Calculated properties

According to r2SCAN meta-GGA, tetragonal Sr₄Zr₃O₁₀ (I4/mmm, tetragonal) (+2% uniaxial strain along [110]) has a lattice constant a of 4.171 Å, a lattice constant c of 29.18 Å, a density of 5.131 g/cm³, a mean distance to the nearest neighbour of 2.213 Å, a shortest distance from Zr to its first shell of neighbours of 2.069 Å and a longest distance from Zr to its first shell of neighbours of 2.099 Å.

At the r2SCAN meta-GGA level, Ba2CaS3 (P-3m1) shows a lattice constant a of 4.364 Å, a lattice constant c of 10.77 Å, a density of 3.842 g/cm³ and a mean distance to the nearest neighbour of 3.062 Å.

According to r2SCAN+D3(BJ), monoclinic C₈H₂₀AsLiO₄ (C2/c, monoclinic) (at 9 GPa) has a lattice constant a of 11.53 Å, a lattice constant b of 7.037 Å, a lattice constant c of 10.85 Å, a density of 1.979 g/cm³, a mean distance to the nearest neighbour of 1.189 Å and a shortest distance from C to its first shell of neighbours of 1.081 Å.

At the r2SCAN meta-GGA level, CoAg4Cu3 (P3m1) shows a lattice constant a of 2.749 Å, a lattice constant c of 17.78 Å, a density of 9.716 g/cm³, a mean distance to the nearest neighbour of 2.672 Å, a shortest distance from Co to its first shell of neighbours of 2.749 Å and a longest distance from Co to its first shell of neighbours of 2.754 Å.